Calculated properties

harmonic transition-state theory on r2SCAN+rVV10//rev-vdW-DF2 predicts that the reaction SiI4* → SiI3* + I* on Si-terminated TiSi(210) (axes b < c < a) (remark: the same calculation in rev-vdW-DF2 missed its lab check on barriers; an adsorbate has partly split; it probably has a faster way to split) has a log10 of the forward rate coefficient in s⁻¹ at 200 °C of 11.5, a log10 of the forward rate coefficient in s⁻¹ at 300 °C of 11.6, a log10 of the forward rate coefficient in s⁻¹ at 400 °C of 11.7 and a log10 k_b (s⁻¹ per site, unit coverages) at 300 °C of 9.0. r2SCAN gives N incorporated on the O sublattice (N_O) in alpha-Al2O3 (space group R-3c) (charge +2, C1 symmetry, atom: the defect's N, with 1 O and 3 Al as neighbours) a highest local vibrational mode (LVM) frequency with only this atom allowed to move of 701 cm-1, an Einstein wavenumber along the intermediate principal axis (all other atoms fixed) of 582 cm-1 and a lowest vibrational wavenumber from the single-atom partial Hessian (all other atoms frozen) of 429 cm-1. rev-vdW-DF2 predicts that Al(CH3)2Cl adsorbed on Cu(111) (remark: this method missed its lab check) has an adsorbate binding energy (negative = attractive) of -1.03 eV and an E_f (vs. Al(s), CH4(g), HCl(g), H2(g)) of -0.88 eV. ωB97M-V//ωB97X-D3(BJ) predicts that the reaction AsCl2(g) + e⁻ → AsCl(g) + Cl⁻(g) (remark: not checked against measurements) has a 0 K thermochemical threshold energy of -0.41 eV. r2SCAN+rVV10 gives polar orthorhombic (Pca21) ZrO2 with Cd on 6.25% of the cation sites and compensating vacancies on 3.12% of the O sites (stress-free, one quasi-random Zr30Cd2O62 cell, uniform polarization reversal through the tetragonal structure) (remark: not checked against measurements) a ferroelectric switching barrier of 32.2 meV per formula unit, an energy of the polarization-reversed state with respect to the starting state, for a fixed dopant arrangement of 25.6 meV per formula unit and a P_s along c (ΔP/2) of 44.7 μC/cm². r2SCAN predicts that an interstitial metal atom, Sn, in organosilicate low-k dielectric (SiCOH) with [CH3]/[Si] = 2/3 (charge state q = +1, electron chemical potential at midgap, average over the cells' most stable sites) (remark: not checked against measurements; the glass is a bond-switching model) has an incorporation energy with respect to bulk Sn of 2.50 eV and a solution energy relative to an isolated Sn atom of -0.63 eV. RPBE//rev-vdW-DF2 predicts that Si(CH3)(OC(CH3)(CHC(CH3)(O))) adsorbed on the Ir(111) surface (remark: the same calculation in rev-vdW-DF2 missed its lab check) has a ΔE_form (ref. CH4(g), SiH4(g), H2O(g), H2(g)) of 5.05 eV. r2SCAN gives an O atom (bonded to 3 In and 1 Zn; 3.98 Å from the defect) at an O vacancy (charge +2; the missing O was bonded to 3 In and 1 Ga; nearest metals In at 2.2 Å, In at 2.3 Å, In at 2.4 Å, Ga at 2.4 Å and In at 3.1 Å) in a-In–Ga–Zn–O with cation ratio In:Ga:Zn = 4:1:1 (remark: such values missed their lab check; a learned potential made the glass) a ¹⁷O NMR quadrupolar coupling parameter C_Q of 1.33 MHz and a quadrupolar asymmetry parameter η_Q of 0.54. r2SCAN+rVV10 gives the reaction [C8H17O3P]H* + RuO4 → [C8H17O3P]ORuO2(OH)* at a full inhibitor layer of octylphosphonic acid (bound by OctPO3H2 + OH* → PC8H18O3* + H2O; 0.7 per nm²) on methyl-functionalized amorphous SiO2 (model of SiOCH) with 2.8 Si-CH3/nm² and 1.4 OH/nm² (1.45 nm² of surface per supercell) (remark: one patch of a glass that a learned potential made; the slab may have a lower form) a Bader charge of the reacting C atom at the transition state of -0.09 e and a Bader charge of the reacting H atom at the transition state of 0.34 e. LAK on r2SCAN geometries predicts that an O atom (bonded to 2 Ga and 2 Zn; 2.92 Å from the defect) at an O vacancy holding two H (charge +2; as one H on metal and a hydroxyl; the missing O was bonded to 1 In, 1 Ga and 2 Zn; nearest metals Ga at 1.7 Å, Zn at 2.1 Å, Zn at 2.3 Å, In at 2.8 Å and Ga at 3.5 Å) in amorphous In-Ga-Zn oxide (In:Ga:Zn = 1:3:2) (remark: such values missed their lab check; a learned potential made the glass) has a ¹⁷O NMR quadrupolar coupling parameter C_Q of 2.72 MHz. r2SCAN on HSE06 geometries gives the C vacancy next to O incorporated on the C sublattice (V_C–O_C) in zinc-blende SiC (3C polytype, charge +1, spin 1/2, about Cs symmetry, nucleus: Si with 3 C at 1.87 to 1.91 Å and 1 Si at 2.63 Å, with the most spin, mean of 2 alike) (remark: the isotropic part lacks core polarization) an isotropic HFCC of ²⁹Si of -231 MHz and a ²⁹Si dipolar hyperfine coupling T (A∥ = a_iso + 2T) of -28.8 MHz. harmonic transition-state theory on rev-vdW-DF2 gives the elementary step CH3N* → CH3* + N* on the Al-terminated (110) surface of γ-TiAl (remark: this method missed its lab check on barriers) a log10 of the forward rate coefficient in s⁻¹ at 200 °C of 2.0, a log10 of the forward rate coefficient in s⁻¹ at 300 °C of 3.9 and a log10 of the forward rate coefficient in s⁻¹ at 400 °C of 5.3. r2SCAN+rVV10 predicts that wurtzite GaN with B on 16.7% of the cation sites ((0001) film at 0% biaxial strain, one quasi-random Ga40B8N48 cell, single domain) (remark: not checked against measurements) has an elastic constant C11 of 406 GPa, an elastic constant C12 of 144 GPa, an elastic constant C13 of 102 GPa, an elastic constant C33 of 396 GPa and an elastic constant C44 of 109 GPa. r2SCAN+rVV10 gives Zn-Si co-doped h-BN-like AlN (4.17% Zn, 4.17% Si of cation sites), constrained to be planar (fully relaxed, single Al44Zn2Si2N48 SQS) (remark: not checked against measurements) an energy relative to the wurtzite-type (B4) structure of 249.2 meV per formula unit. scalar-relativistic ωB97M-V predicts that the Kr–Rh pair (neutral atoms, isolated) (lowest electronic state found, unrestricted calculation) (remark: unlike r2SCAN's) has a number of spin-up minus spin-down electrons with the atoms 0.35 Å apart of 3, a number of spin-up minus spin-down electrons with the atoms 2.6 Å apart of 1, a number of spin-up minus spin-down electrons with the atoms 2.8 Å apart of 1 and a number of spin-up minus spin-down electrons with the atoms 3 Å apart of 1. DD-PBE0 on HSE06 geometries predicts that a nitrogen–gallium divacancy (V_N–V_Ga) in GaN (charge +2, spin 1, about Cs symmetry, nucleus: Ga with 4 N at 1.93 to 1.95 Å, 1.93 Å from the atom with the most spin, mean of 2 alike) has a ⁶⁹Ga quadrupolar coupling constant C_Q of 11.8 MHz and a N↑ − N↓ in the atom's Voronoi cell of -0.005 electrons. harmonic transition-state theory on RPBE//rev-vdW-DF2 gives the reaction CH2CHCHCH2* → CH2CHCHCH* + H* on Al-terminated θ-CuAl2(001) a log10 of the forward rate coefficient in s⁻¹ at 200 °C of -4.2, a log10 of the forward rate coefficient in s⁻¹ at 300 °C of -1.1, a log10 of the forward rate coefficient in s⁻¹ at 400 °C of 1.1, a log10 k_b (s⁻¹ per site, unit coverages) at 300 °C of 1.2 and a log10 of the reaction probability per incident gas molecule at 300 °C of -12.1. r2SCAN gives O vacancy near the amorphous ZrO2/amorphous Al2O3 interface (a-ZrO2 side, 3.1 Å from interface 2, site with 2 Zr nearest neighbors) (remark: one site in one model; the glass itself may hold the carrier; a lower structure may be missing; the same calculation in HSE06 missed its lab check) a thermodynamic charge-state transition energy (+2/+1) measured from the valence band top of amorphous ZrO2 of 3.19 eV. r2SCAN+rVV10 gives anatase TiO2 with 4 In for Ti and 2 O vacancies in 8 formula units (lowest arrangement found, stress-free) (remark: this method missed its lab check; the rutile cell is probably only metastable; the anatase cell is partly reconstructed; these methods wrongly put other TiO2 phases below rutile) a total energy with respect to the rutile phase of -277.1 meV per formula unit. r2SCAN+rVV10 + harmonic transition-state theory on rescaled r2SCAN geometries and vibrations gives interstitial H diffusion in WC (space group P-6m2) (slowest diffusion direction, in the (001) plane, tunneling neglected) (remark: not checked against measurements) a base-10 logarithm of the diffusivity D (m²/s) at 100 °C of -25.8, a base-10 logarithm of the diffusivity D (m²/s) at 400 °C of -16.9, a base-10 logarithm of the diffusivity D (m²/s) at 800 °C of -12.8, an Arrhenius activation energy E_a of diffusion at 400 °C of 1.48 eV and a log₁₀[D₀/(m² s⁻¹)] at 400 °C of -5.8. r2SCAN gives an In atom (bonded to 5 O; 3.94 Å from the defect) at interstitial H (charge -1; as H on metal; nearest metals In at 1.8 Å, In at 2.1 Å, Zn at 2.6 Å, Ga at 3.1 Å and In at 3.2 Å) in a-In–Ga–Zn–O with cation ratio In:Ga:Zn = 3:1:2 (remark: not checked against measurements; a learned potential made the glass; usually not the lowest form at this charge; without the cell's charged background, about 0.2 eV higher per unit of positive charge; with the core hole its sign may differ) an initial-state In 1s core-level binding energy shift relative to the In average in the defect-free film of 0.40 eV and an In 1s binding energy shift in the initial-state approximation, relative to the same atom without the defect of 0.00 eV. r2SCAN+rVV10 gives Si2Cl6 adsorbate on a bare m-ZrO2(-111) slab (coverage 0.75 per nm², reacted: split into Si2Cl4 (on O and Zr) and 2 × Cl (on Zr), 2 Si-Cl bonds opened) (remark: not checked against measurements; other products may be lower) an energy of reactive adsorption from the gas phase, negative for exothermic adsorption of -4.25 eV. binary-encounter-Bethe (BEB) theory on Hartree-Fock orbitals with an ωB97M-V threshold gives gaseous Co(PF3)3 (name: tris(trifluorophosphine)cobalt) (remark: not checked against measurements; Hartree-Fock's electronic state may differ from DFT's) a total electron ionization (EI) cross-section maximum of 17.4 Å² and a peak position of the electron-impact ionization cross section of 118 eV. HSE06 on r2SCAN+rVV10 geometries predicts that monoclinic (P21/c) Hf0.5Zr0.5O2 with Y on 6.25% of the cation sites and compensating vacancies on 1.56% of the O sites (clamped to the polar phase's (001) plane at -2% biaxial strain, in its own lowest orientation, one quasi-random Hf15Zr15Y2O63 cell) (remark: not checked against measurements) has a highest occupied electronic level measured from that of the polar Pca2_1 film, with energies lined up at the anions of -0.10 eV and a lowest unoccupied level relative to that of the polar Pca21 film, aligned at the anions of 0.26 eV. PBEsol on r2SCAN geometries gives the CTB on (111) in Ge (space group Fd-3m) (at a hole carrier density n_h of 10×10^20 cm^-3) (remark: not checked against measurements) a planar fault energy of 29.9 mJ/m². r2SCAN predicts that Cl substituting for Al at the Σ3 (112)[1-10] symmetric tilt grain boundary in CsCl-type RuAl (1.15 solute atoms per nm²) has a nearest-neighbor Cl-Ru distance (shortest) of 2.32 Å, a nearest-neighbor Cl-Al distance (shortest) of 2.81 Å, a Bader charge on the chlorine solute of -0.57 e and a grain boundary expansion relative to the clean boundary, measured along the boundary normal of 0.02 Å. TASK predicts that missing O atom near the interface of an Al2O3 film on Al0.25Ga0.75N(0001) (Al2O3/Al0.25Ga0.75N interface #1 (Ga-polar, (0001)), 2.7 Å on the amorphous Al2O3 side, bonded to 4 Al) (remark: one site in one model; a metastable level in HSE06; includes a wider rearrangement of the stack; the same calculation in HSE06 missed its lab check) has an E_t − E_v (+1/0), Al0.25Ga0.75N of 2.62 eV. ωB97M-V/C-PCM//B3LYP-D4 with no outer waters predicts that the association equilibrium [MoO4]²⁻ + HF ⇄ [MoO3F(OH)]²⁻ in aqueous medium (remark: not checked against measurements, and ωB97M-V/SMD's mean absolute error on binding constants is 8.1 log units) has a log10(K_eq) at T = 25 °C of 3.9. r2SCAN-D4/SMD//B3LYP-D4 gives the solution-phase reaction CH3C(O)OOH + GeH(SiH3)3 → CH3COOH + GeH(SiH3)2(OSiH3) (solvent: water) (undissociated species, c = 1 mol/L, pure H2O as implicit solvent only) (remark: checked against only a few measurements) a Gibbs free energy of reaction at 25 °C of -394.1 kJ/mol. harmonic transition-state theory on RPBE//rev-vdW-DF2 predicts that the reaction SiClI3(a) → SiI3(a) + Cl(a) on δ-Ni2Si(100), Ni termination, b < a < c axis convention (remark: DFT didn't follow the whole path) has a log10 of the forward rate coefficient in s⁻¹ at 200 °C of 11.1, a log10 of the forward rate coefficient in s⁻¹ at 300 °C of 11.3, a log10 of the forward rate coefficient in s⁻¹ at 400 °C of 11.4, a log10 k_b (s⁻¹ per site, unit coverages) at 300 °C of 0.1 and a log10 of the reaction probability per incident gas molecule at 300 °C of -1.9. transition-state theory on r2SCAN+rVV10 gives the reaction Si-O + NH3 → Si-NH2 + H-O of one molecule with one Si-O bond in amorphous Si2N2O (at one 1.63 Å bond picked for a low transition state, with the attacked Si bonded to 3 O and 1 N, and the leaving O to 2 Si at an angle of 122° to the bond) (remark: not checked against measurements; a learned potential made the glass; may be several orders of magnitude too high; the attacked bond doesn't fully break; no tunnelling or back reaction) a log10 rate coefficient (s⁻¹, molecule already at the bond, 25 °C) of -9.4 and a common logarithm of the rate per bond in s⁻¹ at sorption equilibrium with 1 bar of gas at 25 °C of -9.4. r2SCAN+rVV10 predicts that the reaction HfCl2* + F* + SiCl4(g) → HfCl3* + SiFCl3(g) at the added Hf atom (originally bonded to 6 F) on HfF4(100) with one added HfF4 unit (periodic surface cell, 1.52 nm² in area) (remark: not checked against measurements) has a reaction energy for uptake of the ligand of -0.24 eV.